Relaxed structures from a DFT study of an O vacancy near the interface of amorphous Al2O3 on monolayer MoS2

They can include metastable forms and reference structures, such as a clean host or a free molecule. Learned potentials proposed many of the starting structures, and made any amorphous part.

A reaction's end (Al60H10Mo16O93S32, charge +2), relaxed in r2SCAN+rVV10:
211
Lattice="12.6898 0 0 0 10.9897 0 0 0 19.6064" pbc="T T T"
S 3.53 1.682 1.5
S 6.695 1.68 1.495
S 9.866 1.679 1.504
S 1.928 4.436 1.514
S 5.108 4.429 1.493
S 8.275 4.43 1.488
S 11.456 4.434 1.491
S 0.35 7.186 1.493
S 3.529 7.173 1.499
S 6.689 7.178 1.5
S 9.854 7.187 1.496
S 1.952 9.916 1.53
S 5.112 9.918 1.509
S 8.277 9.92 1.503
S 11.427 9.922 1.523
S 0.323 1.691 1.571
Mo 9.866 3.526 3.05
Mo 11.449 6.268 3.041
Mo 1.945 0.775 3.065
Mo 5.113 0.766 3.058
Mo 8.275 0.763 3.056
Mo 11.44 0.758 3.081
Mo 0.342 3.535 3.085
Mo 3.527 3.514 3.059
Mo 6.695 3.513 3.054
Mo 1.937 6.27 3.058
Mo 5.109 6.254 3.058
Mo 8.273 6.257 3.05
Mo 0.334 9.006 3.065
Mo 3.537 8.995 3.067
Mo 6.697 9.005 3.066
Mo 9.856 9.01 3.074
S 0.351 1.689 4.632
S 3.535 1.681 4.608
S 6.695 1.685 4.617
S 9.858 1.697 4.605
S 1.944 4.445 4.622
S 5.113 4.423 4.617
S 8.279 4.429 4.613
S 11.438 4.461 4.602
S 0.342 7.173 4.615
S 3.527 7.167 4.623
S 6.691 7.168 4.618
S 9.857 7.17 4.61
S 1.935 9.914 4.593
S 5.113 9.926 4.624
S 8.273 9.928 4.63
S 11.446 9.917 4.636
H 2.185 10.667 6.581
H 8.702 6.834 6.833
H 8.82 1.389 6.918
H 11.35 6.088 7.053
H 3.285 2.294 7.308
O 11.471 3.358 7.26
O 2.312 2.624 7.366
O 2.373 10.905 7.508
O 9.334 1.422 7.729
H 11.121 6.335 7.726
O 8.444 7.02 7.746
O 12.358 0.577 7.829
O 4.782 2.067 7.755
O 0.827 8.804 7.879
O 10.5 9.206 7.854
Al 11.069 1.847 7.956
O 6.785 4.503 7.965
O 4.017 4.855 8.015
O 1.088 5.356 8.045
Al 1.315 1.319 8.203
Al 2.417 4.135 8.326
O 2.903 7.576 8.33
Al 12.07 9.786 8.272
Al 5.382 3.602 8.384
Al 12.339 4.283 8.401
Al 1.13 7.141 8.436
O 4.762 9.865 8.439
Al 2.738 9.399 8.474
Al 7.215 6.007 8.608
O 5.77 7.129 8.55
Al 5.243 0.633 8.653
Al 9.348 8.288 8.716
Al 4.17 6.442 8.757
O 6.908 0.996 9.122
O 0.535 2.872 9.161
Al 5.916 8.74 9.28
Al 8.65 1.387 9.416
O 7.715 8.934 9.549
O 2.131 1.089 9.74
O 10.681 1.946 9.719
O 11.568 4.705 9.911
O 10.089 7.266 9.934
O 2.761 3.849 10.031
O 0.238 7.246 9.952
O 12.173 9.927 10.069
O 5.376 3.472 10.201
O 2.375 9.578 10.234
O 9.429 10.937 10.168
O 7.635 6.091 10.338
O 4.759 0.762 10.39
O 3.866 6.239 10.505
Al 1.718 2.579 10.614
O 8.034 2.494 10.671
Al 11.518 6.318 10.733
Al 11.13 0.2 10.817
Al 11.73 3.015 10.783
Al 3.145 0.226 10.922
Al 6.223 1.884 10.85
O 5.098 8.608 10.877
Al 0.626 8.771 10.931
Al 8.303 9.928 10.997
Al 4.079 4.494 11.105
O 12.43 1.268 11.382
Al 8.946 7.07 11.394
Al 3.576 7.699 11.563
O 6.986 10.869 11.686
O 0.578 3.343 11.791
Al 6.86 5.529 11.809
O 9.2 8.762 11.928
O 2.571 1.689 12.095
Al 8.811 3.063 12.113
O 10.549 3.408 12.119
O 10.238 6.103 12.067
O 1.845 7.911 12.064
Al 5.591 9.88 12.051
O 12.585 5.719 12.257
O 12.117 8.404 12.335
O 5.324 4.944 12.372
O 3.889 10.332 12.381
O 10.633 10.772 12.533
O 2.927 4.343 12.575
O 5.962 2.16 12.659
O 7.696 4.252 12.737
O 7.738 6.744 12.761
Al 0.706 1.622 12.865
Al 1.045 4.476 13.094
Al 10.951 4.888 13.123
Al 0.553 7.152 13.138
Al 10.627 9.086 13.144
O 8.771 1.696 13.206
O 4.096 7.171 13.218
O 6.214 8.966 13.392
Al 3.195 2.706 13.642
O 1.361 0.039 13.664
Al 10.318 1.019 13.72
Al 7.108 1.312 13.811
Al 6.062 3.824 13.782
Al 3.511 5.591 13.915
Al 3.097 10.762 13.861
O 11.989 1.563 14.092
O 1.467 2.87 14.12
O 1.676 5.888 14.082
Al 8.104 5.727 14.167
O 12.208 4.374 14.33
O 9.632 4.799 14.349
Al 4.92 8.247 14.349
O 4.301 3.885 14.537
O 3.734 1.235 14.611
O 9.469 8.602 14.556
O 12.212 7.161 14.67
O 6.546 5.273 14.84
O 6.873 2.661 14.918
Al 7.498 9.126 14.882
O 3.639 9.437 14.919
O 11.687 9.753 14.862
O 6.969 10.904 14.865
Al 0.251 10.959 15.043
O 9.777 0.457 15.255
Al 12.571 2.838 15.401
Al 0.022 5.657 15.711
O 3.818 6.064 15.659
O 6.049 8.256 15.671
O 8.418 6.571 15.793
Al 10.048 7.182 15.881
Al 12.569 8.372 15.986
Al 9.876 4.372 16.091
O 1.166 9.624 16.098
Al 10.062 9.838 16.082
O 0.522 1.287 16.23
O 10.795 2.851 16.257
Al 4.101 1.405 16.371
Al 4.275 4.438 16.423
O 10.98 5.72 16.418
O 0.646 4.127 16.515
Al 2.881 9.526 16.517
O 8.28 9.641 16.507
Al 7.086 0.028 16.745
Al 9.854 1.425 16.73
Al 6.986 2.778 16.693
O 3.305 2.918 16.743
Al 7.035 5.515 16.656
O 1.01 6.976 16.659
O 8.303 4.151 16.847
O 10.945 8.383 16.799
O 5.739 1.308 16.914
Al 2.729 6.657 16.967
O 5.838 4.107 17.077
O 3.022 0.184 17.186
O 8.163 1.462 17.205
Al 5.59 8.098 17.353
O 3.651 8.172 17.368
O 10.604 0.025 17.502
Al 1.977 3.746 17.564
Al 1.379 0.783 17.664
O 2.979 5.148 17.82
O 6.305 6.636 17.794
O 5.997 9.81 17.825
H 11.378 10.856 18.082
H 5.488 10.261 18.51
O 1.527 2.349 18.567
O 0.35 10.768 18.6
H 0.627 10.091 19.22
H 0.961 2.355 19.365

A reaction's end (Al60H10Mo16O93S32, charge +2), relaxed in r2SCAN+rVV10:
211
Lattice="12.6898 0 0 0 10.9897 0 0 0 19.6064" pbc="T T T"
S 3.678 1.662 1.525
S 6.848 1.659 1.527
S 10.017 1.657 1.535
S 2.081 4.403 1.549
S 5.26 4.404 1.527
S 8.431 4.406 1.524
S 11.611 4.408 1.523
S 3.686 7.143 1.522
S 6.846 7.15 1.534
S 0.505 7.157 1.516
S 10.008 7.161 1.527
S 2.1 9.894 1.541
S 5.268 9.896 1.53
S 8.43 9.897 1.533
S 0.475 1.666 1.604
S 11.574 9.896 1.552
Mo 2.097 0.747 3.09
Mo 5.263 0.742 3.084
Mo 8.428 0.74 3.087
Mo 11.591 0.733 3.109
Mo 0.496 3.51 3.118
Mo 3.677 3.489 3.093
Mo 6.848 3.49 3.088
Mo 10.021 3.502 3.085
Mo 2.092 6.244 3.082
Mo 5.262 6.228 3.092
Mo 8.432 6.232 3.086
Mo 11.605 6.245 3.071
Mo 0.488 8.98 3.085
Mo 3.69 8.97 3.084
Mo 6.851 8.983 3.093
Mo 10.008 8.984 3.104
S 3.683 1.652 4.636
S 6.844 1.659 4.648
S 10.014 1.671 4.638
S 8.434 4.403 4.649
S 11.595 4.442 4.632
S 3.678 7.146 4.648
S 6.849 7.148 4.649
S 10.019 7.147 4.643
S 0.5 7.151 4.642
S 2.089 9.882 4.608
S 5.263 9.901 4.646
S 0.502 1.66 4.66
S 2.096 4.427 4.652
S 5.264 4.398 4.651
S 8.426 9.903 4.659
S 11.602 9.892 4.659
H 2.116 10.717 6.559
H 8.262 7.024 6.777
H 8.775 1.441 6.92
H 3.252 2.346 7.266
O 2.282 2.683 7.313
O 11.376 3.387 7.253
O 2.284 10.973 7.484
O 9.295 1.411 7.728
O 4.729 2.087 7.749
H 11.29 6.167 7.709
O 8.484 6.921 7.717
O 10.784 8.88 7.706
O 12.321 0.62 7.807
O 0.882 8.861 7.874
Al 11.021 1.876 7.95
O 6.707 4.581 8.028
O 3.955 4.869 8.008
O 1.062 5.406 8.052
Al 1.296 1.397 8.175
Al 10.182 7.362 8.187
Al 12.111 9.848 8.192
Al 2.348 4.146 8.342
Al 12.212 4.418 8.325
Al 1.147 7.172 8.309
Al 5.323 3.624 8.38
O 2.882 7.614 8.412
O 4.559 9.924 8.437
Al 2.653 9.485 8.501
O 5.717 7.195 8.593
Al 5.189 0.662 8.656
Al 7.168 6.082 8.655
Al 4.13 6.431 8.784
O 6.845 1.073 9.105
O 0.511 2.927 9.102
Al 8.574 1.385 9.404
Al 5.573 8.777 9.389
H 12.036 7.917 9.602
O 2.211 1.19 9.678
O 10.663 1.904 9.72
O 11.541 4.645 9.931
O 10.179 7.128 9.924
O 0.107 7.353 9.883
O 2.708 3.897 10.046
O 12.078 9.901 10.013
O 5.299 3.442 10.182
O 2.17 9.753 10.247
O 9.316 10.941 10.166
O 6.912 9.335 10.305
O 4.811 0.673 10.43
O 7.638 6.197 10.358
O 3.824 6.171 10.515
Al 1.687 2.609 10.586
O 8.009 2.533 10.656
Al 11.048 0.213 10.769
Al 11.719 2.979 10.756
Al 11.458 6.161 10.823
Al 3.131 0.28 10.943
Al 6.194 1.936 10.863
O 4.642 8.609 10.878
Al 0.664 8.97 11.02
Al 4.064 4.47 11.122
Al 8.235 10.061 11.196
O 12.439 1.224 11.329
Al 8.952 7.123 11.391
Al 3.495 7.533 11.64
O 0.538 3.329 11.781
Al 6.857 5.606 11.828
Al 5.626 9.921 11.811
O 9.239 8.794 11.892
O 7.02 0.156 12.034
O 1.79 7.872 12.011
O 2.55 1.731 12.068
Al 8.788 3.08 12.105
O 10.534 3.401 12.094
O 10.205 6.1 12.132
O 12.599 5.738 12.198
O 5.328 4.984 12.332
O 12.137 8.493 12.34
O 3.925 10.443 12.389
O 10.571 10.823 12.504
O 5.835 2.284 12.631
O 2.896 4.376 12.597
O 7.693 4.297 12.709
Al 0.685 1.624 12.834
O 7.758 6.783 12.794
Al 1.014 4.469 13.082
Al 0.496 7.167 13.125
O 8.757 1.766 13.236
Al 10.88 4.832 13.16
O 6.194 8.983 13.219
Al 10.628 9.144 13.16
O 4.019 7.133 13.315
O 1.354 0.043 13.617
Al 3.186 2.714 13.614
Al 10.284 1.061 13.716
Al 7.03 1.229 13.662
Al 6.06 3.81 13.731
Al 3.107 10.811 13.845
Al 3.416 5.583 14.011
O 11.975 1.57 14.058
O 1.45 2.876 14.098
O 1.592 5.901 14.09
Al 8.086 5.71 14.169
Al 4.912 8.364 14.221
O 12.183 4.369 14.294
O 9.588 4.734 14.365
O 4.3 3.887 14.503
O 9.44 8.619 14.526
O 3.681 1.283 14.64
O 12.131 7.156 14.635
O 6.527 5.242 14.84
Al 7.484 9.124 14.82
O 11.671 9.749 14.802
O 6.923 10.878 14.839
O 6.829 2.602 14.852
O 3.635 9.482 14.893
Al 0.24 10.95 15.001
O 9.775 0.441 15.238
Al 12.574 2.829 15.386
O 6.02 8.235 15.553
Al 0.019 5.658 15.686
O 3.649 5.899 15.796
O 8.425 6.551 15.778
Al 10.055 7.166 15.838
Al 12.543 8.372 15.956
O 1.144 9.621 16.04
Al 9.875 4.349 16.102
Al 10.011 9.825 16.071
O 0.502 1.269 16.198
O 10.795 2.83 16.25
Al 4.365 4.345 16.301
Al 4.058 1.425 16.398
O 10.976 5.703 16.395
O 0.651 4.123 16.469
Al 2.854 9.521 16.481
O 8.24 9.619 16.477
Al 6.986 2.74 16.624
Al 7.046 5.492 16.65
O 0.954 7 16.622
Al 7.045 0.012 16.689
Al 9.838 1.407 16.713
O 3.31 2.988 16.799
O 8.301 4.121 16.835
O 10.921 8.385 16.763
O 5.707 1.304 16.896
O 5.864 4.075 17.076
Al 2.634 6.622 17.101
O 2.983 0.184 17.174
O 8.142 1.433 17.164
Al 5.547 8.077 17.244
O 3.614 8.154 17.317
O 10.572 0.003 17.494
Al 1.34 0.782 17.649
Al 1.941 3.808 17.613
O 6.278 6.637 17.726
O 5.935 9.786 17.733
H 11.34 10.823 18.075
O 2.67 5.259 18.151
H 5.425 10.227 18.422
O 1.477 2.349 18.535
O 0.344 10.73 18.578
H 0.638 10.094 19.232
H 0.983 2.336 19.379

A reaction's end (Al60H10Mo16O93S32, charge +2), relaxed in r2SCAN+rVV10:
211
Lattice="12.6898 0 0 0 10.9897 0 0 0 19.6064" pbc="T T T"
S 3.553 1.707 1.492
S 6.716 1.706 1.486
S 9.886 1.704 1.492
S 1.951 4.455 1.507
S 5.13 4.454 1.489
S 8.297 4.453 1.479
S 11.48 4.455 1.481
S 0.375 7.205 1.479
S 3.555 7.193 1.493
S 6.71 7.2 1.495
S 9.877 7.209 1.48
S 1.98 9.939 1.515
S 5.135 9.942 1.498
S 8.296 9.946 1.49
S 11.45 9.947 1.505
S 0.344 1.713 1.565
Mo 5.135 0.789 3.05
Mo 8.297 0.789 3.046
Mo 6.717 3.537 3.047
Mo 9.888 3.549 3.04
Mo 1.96 6.291 3.05
Mo 8.299 6.281 3.04
Mo 11.472 6.291 3.029
Mo 0.357 9.029 3.045
Mo 1.968 0.796 3.055
Mo 11.46 0.781 3.068
Mo 3.549 3.537 3.054
Mo 0.364 3.557 3.077
Mo 5.133 6.276 3.059
Mo 3.562 9.017 3.058
Mo 6.72 9.031 3.057
Mo 9.88 9.035 3.055
S 0.371 1.709 4.622
S 3.556 1.702 4.601
S 6.718 1.708 4.609
S 9.88 1.72 4.596
S 5.136 4.443 4.613
S 1.965 4.469 4.615
S 8.303 4.454 4.604
S 11.46 4.484 4.592
S 0.362 7.199 4.602
S 3.547 7.191 4.618
S 6.725 7.196 4.614
S 9.882 7.2 4.591
S 1.954 9.933 4.576
S 5.137 9.95 4.615
S 11.471 9.941 4.614
S 8.3 9.952 4.616
H 2.088 10.672 6.56
H 8.824 1.437 6.929
H 8.139 7.306 6.854
H 11.208 6.513 7.119
H 3.29 2.325 7.299
O 2.315 2.666 7.342
O 11.449 3.389 7.3
H 10.789 5.936 7.373
O 2.307 10.93 7.473
O 10.734 9.078 7.636
O 9.336 1.413 7.743
O 12.372 0.608 7.823
O 4.764 2.084 7.78
O 8.389 7.144 7.779
O 0.89 8.802 7.877
Al 11.065 1.858 7.975
O 6.785 4.581 8.047
O 4.042 4.869 8.015
O 1.098 5.358 8.057
Al 1.348 1.352 8.199
Al 12.172 9.829 8.241
Al 2.454 4.15 8.327
Al 5.403 3.61 8.408
Al 12.387 4.251 8.433
O 2.918 7.59 8.414
Al 9.872 7.896 8.423
O 4.595 9.92 8.434
Al 1.17 7.139 8.471
Al 2.675 9.443 8.493
O 5.736 7.191 8.6
Al 5.22 0.652 8.688
Al 7.173 6.093 8.697
Al 4.162 6.429 8.809
O 6.88 1.082 9.129
O 0.544 2.833 9.174
Al 8.621 1.388 9.43
Al 5.611 8.779 9.386
O 2.272 1.149 9.689
O 10.686 1.904 9.741
O 11.601 4.676 9.925
O 0.229 7.248 9.948
O 10.142 7.166 9.917
O 2.758 3.864 10.034
O 12.083 9.896 10.028
O 5.353 3.431 10.208
O 6.999 9.305 10.244
O 2.183 9.685 10.227
O 9.35 10.915 10.169
O 7.641 6.187 10.394
O 4.847 0.624 10.466
O 3.849 6.158 10.533
Al 1.756 2.571 10.618
O 8.053 2.518 10.692
Al 11.085 0.194 10.799
Al 11.753 2.972 10.8
Al 11.576 6.266 10.774
Al 3.14 0.203 10.95
Al 6.238 1.911 10.899
O 4.697 8.601 10.876
Al 0.61 8.8 10.928
Al 4.098 4.453 11.138
Al 8.255 10.05 11.208
O 12.448 1.218 11.369
Al 8.968 7.1 11.435
Al 3.508 7.553 11.639
O 0.593 3.311 11.794
Al 5.63 9.922 11.83
Al 6.875 5.586 11.872
O 9.241 8.78 11.914
O 7.038 0.145 12.027
O 2.575 1.678 12.085
Al 8.835 3.083 12.136
O 10.577 3.409 12.114
O 10.267 6.109 12.079
O 1.816 7.877 12.058
O 12.612 5.694 12.26
O 12.122 8.404 12.333
O 5.343 4.965 12.376
O 3.923 10.379 12.399
O 10.596 10.787 12.525
O 2.944 4.317 12.596
O 5.861 2.265 12.662
O 7.721 4.28 12.738
O 7.789 6.765 12.828
Al 0.724 1.593 12.858
Al 1.066 4.439 13.11
Al 10.971 4.874 13.134
Al 0.55 7.136 13.145
O 8.795 1.75 13.25
O 6.223 8.979 13.223
Al 10.655 9.1 13.164
O 4.072 7.123 13.281
Al 3.23 2.687 13.647
O 1.379 0.018 13.658
Al 10.318 1.034 13.731
Al 7.067 1.218 13.682
Al 6.069 3.79 13.789
Al 3.123 10.767 13.858
Al 3.514 5.553 13.987
O 12.006 1.542 14.081
O 1.487 2.841 14.12
O 1.673 5.86 14.102
Al 8.13 5.688 14.193
Al 4.95 8.326 14.226
O 12.228 4.345 14.329
O 9.662 4.769 14.353
O 9.483 8.578 14.545
O 3.736 1.231 14.632
O 4.309 3.871 14.562
O 12.213 7.128 14.669
Al 7.527 9.104 14.828
O 11.707 9.717 14.828
O 6.976 10.858 14.848
O 6.862 2.575 14.876
O 6.572 5.223 14.853
O 3.664 9.44 14.907
Al 0.263 10.93 15.028
O 9.807 0.416 15.252
Al 12.595 2.806 15.399
O 6.068 8.218 15.556
Al 0.05 5.625 15.711
O 3.794 5.986 15.726
O 8.453 6.521 15.814
Al 10.075 7.143 15.881
Al 12.585 8.34 15.981
Al 9.902 4.337 16.094
O 1.175 9.596 16.092
Al 10.059 9.803 16.084
O 0.531 1.25 16.223
O 10.817 2.813 16.254
Al 4.111 1.378 16.385
O 11.009 5.684 16.424
O 0.669 4.094 16.513
Al 4.296 4.392 16.458
Al 2.896 9.495 16.495
O 8.287 9.593 16.488
Al 7 2.718 16.645
Al 9.864 1.39 16.722
Al 7.056 5.459 16.656
O 1.016 6.951 16.666
Al 7.094 10.977 16.704
O 3.321 2.892 16.783
O 8.324 4.094 16.828
O 10.964 8.359 16.79
O 5.748 1.264 16.913
Al 2.728 6.616 17.015
O 5.867 4.051 17.085
O 3.03 0.148 17.188
O 8.174 1.414 17.184
Al 5.597 8.057 17.248
O 3.662 8.142 17.343
O 10.606 10.978 17.507
Al 1.982 3.718 17.589
Al 1.387 0.743 17.656
O 6.301 6.608 17.741
O 5.992 9.758 17.751
O 2.957 5.122 17.904
H 11.384 10.824 18.079
H 5.453 10.209 18.411
O 1.518 2.307 18.564
O 0.357 10.742 18.613
H 0.622 9.98 19.129
H 0.943 2.307 19.356

A reaction's end (Al60H10Mo16O93S32, charge +2), relaxed in HSE06+D3(BJ):
211
Lattice="12.6898 0 0 0 10.9897 0 0 0 19.6064" pbc="T T T"
S 3.588 1.719 1.55
S 6.755 1.718 1.545
S 5.165 4.462 1.548
S 8.339 4.465 1.546
S 0.415 7.212 1.544
S 0.388 1.733 1.616
S 9.929 1.72 1.557
S 1.988 4.462 1.576
S 11.522 4.467 1.551
S 3.59 7.2 1.551
S 6.751 7.206 1.555
S 9.918 7.216 1.55
S 2.01 9.949 1.572
S 5.174 9.951 1.552
S 8.336 9.956 1.551
S 11.491 9.96 1.574
Mo 2.005 0.807 3.092
Mo 5.172 0.798 3.085
Mo 8.336 0.801 3.086
Mo 11.502 0.8 3.111
Mo 3.586 3.546 3.096
Mo 6.754 3.548 3.088
Mo 0.405 3.568 3.126
Mo 9.929 3.562 3.089
Mo 2 6.3 3.093
Mo 5.169 6.285 3.095
Mo 8.336 6.29 3.088
Mo 11.516 6.301 3.079
Mo 0.4 9.034 3.092
Mo 3.599 9.027 3.092
Mo 6.757 9.04 3.095
Mo 9.915 9.044 3.097
S 0.414 1.72 4.643
S 3.594 1.709 4.618
S 6.752 1.717 4.626
S 9.917 1.732 4.619
S 2.008 4.479 4.641
S 5.172 4.455 4.632
S 8.338 4.461 4.628
S 11.502 4.497 4.625
S 0.409 7.206 4.628
S 3.588 7.203 4.635
S 6.754 7.205 4.631
S 9.926 7.206 4.621
S 1.999 9.945 4.594
S 5.173 9.959 4.629
S 8.332 9.964 4.634
S 11.508 9.954 4.633
H 2.082 10.659 6.58
H 8.354 6.863 6.766
H 10.503 9.217 6.768
H 8.837 1.547 6.949
H 3.294 2.312 7.319
O 2.324 2.646 7.347
O 11.428 3.376 7.289
O 2.26 10.906 7.5
H 11.351 6.333 7.582
O 8.524 6.895 7.717
O 10.702 8.997 7.688
O 12.343 0.591 7.839
O 9.338 1.404 7.753
O 4.755 2.062 7.782
O 0.847 8.784 7.877
Al 11.065 1.876 8.005
O 6.738 4.566 8.049
O 4.002 4.851 8.031
O 1.101 5.348 8.055
Al 1.335 1.363 8.202
Al 10.222 7.306 8.225
Al 12.211 9.845 8.308
Al 5.362 3.597 8.413
Al 2.41 4.124 8.352
Al 12.322 4.324 8.389
O 2.887 7.582 8.405
O 4.571 9.908 8.438
Al 1.129 7.115 8.456
Al 2.664 9.426 8.514
O 5.731 7.176 8.606
Al 5.208 0.639 8.696
Al 7.183 6.071 8.673
Al 4.138 6.419 8.806
O 6.863 1.083 9.137
O 0.54 2.863 9.134
Al 8.599 1.388 9.432
Al 5.571 8.758 9.397
O 2.242 1.146 9.697
O 10.691 1.904 9.755
O 11.6 4.667 9.935
O 10.186 7.164 9.917
O 0.241 7.246 9.963
O 12.056 9.889 10.047
O 2.744 3.852 10.053
O 5.322 3.404 10.201
O 2.149 9.688 10.231
O 9.337 10.938 10.173
O 6.908 9.349 10.286
O 7.659 6.193 10.363
O 4.833 0.603 10.466
O 3.822 6.153 10.53
Al 1.728 2.568 10.613
O 8.047 2.535 10.674
Al 11.071 0.214 10.802
Al 11.752 2.99 10.79
Al 11.576 6.26 10.778
Al 6.236 1.908 10.884
O 4.643 8.589 10.877
Al 0.609 8.783 10.942
Al 3.123 0.204 10.95
Al 4.091 4.453 11.13
Al 8.238 10.051 11.184
O 12.457 1.227 11.351
Al 8.995 7.111 11.385
Al 3.488 7.525 11.654
O 0.585 3.314 11.789
Al 6.895 5.601 11.837
Al 5.624 9.942 11.78
O 9.233 8.791 11.883
O 7.039 0.168 12.011
O 2.574 1.692 12.078
Al 8.837 3.084 12.117
O 10.573 3.41 12.101
O 10.267 6.116 12.079
O 1.804 7.87 12.076
O 5.367 4.972 12.32
O 12.604 5.689 12.25
O 12.113 8.406 12.326
O 3.914 10.395 12.394
O 10.6 10.796 12.511
O 5.87 2.273 12.633
O 2.931 4.348 12.603
O 7.73 4.29 12.712
Al 0.714 1.605 12.849
O 7.802 6.771 12.791
Al 1.043 4.442 13.103
Al 10.963 4.872 13.115
Al 0.512 7.135 13.137
Al 10.64 9.11 13.136
O 8.802 1.755 13.229
O 6.21 8.997 13.181
O 4.048 7.114 13.318
O 1.375 0.039 13.642
Al 7.071 1.226 13.645
Al 3.213 2.696 13.61
Al 10.32 1.04 13.713
Al 6.098 3.798 13.715
Al 3.116 10.804 13.846
Al 3.442 5.566 14.01
O 12.003 1.547 14.064
O 1.482 2.854 14.1
O 1.623 5.871 14.101
Al 8.133 5.692 14.154
Al 4.934 8.377 14.182
O 12.214 4.339 14.306
O 9.659 4.766 14.328
O 4.341 3.865 14.486
O 9.468 8.606 14.507
O 3.71 1.269 14.632
O 12.144 7.124 14.645
O 6.869 2.59 14.833
O 6.57 5.225 14.823
Al 7.513 9.118 14.789
O 11.708 9.719 14.797
O 6.962 10.87 14.808
O 3.654 9.475 14.885
Al 0.255 10.937 15.006
O 9.807 0.413 15.224
Al 12.595 2.812 15.383
O 6.047 8.23 15.506
Al 0.05 5.628 15.685
O 3.675 5.852 15.798
O 8.475 6.527 15.759
Al 10.111 7.129 15.803
Al 12.566 8.353 15.945
Al 10.032 9.793 16.046
Al 9.916 4.334 16.059
O 1.159 9.61 16.067
O 0.519 1.255 16.199
O 10.814 2.805 16.23
Al 4.423 4.313 16.267
Al 4.087 1.407 16.386
O 11.014 5.673 16.402
O 8.26 9.606 16.446
O 0.682 4.095 16.469
Al 2.877 9.501 16.466
Al 7.027 2.725 16.596
Al 7.093 5.474 16.62
O 0.985 6.983 16.605
Al 7.073 -0.001 16.653
Al 9.862 1.382 16.689
O 10.942 8.359 16.745
O 3.359 2.978 16.796
O 8.344 4.1 16.793
O 5.737 1.285 16.868
O 8.168 1.414 17.141
O 5.912 4.056 17.06
Al 2.659 6.593 17.088
O 3.008 0.167 17.162
Al 5.58 8.057 17.194
O 3.642 8.128 17.287
O 10.585 10.969 17.48
Al 1.365 0.764 17.637
Al 1.982 3.793 17.599
O 6.316 6.625 17.679
O 5.964 9.76 17.7
H 11.363 10.819 18.047
O 2.66 5.253 18.164
H 5.454 10.194 18.387
O 1.526 2.33 18.529
O 0.353 10.77 18.611
H 0.647 10.069 19.188
H 0.995 2.332 19.341
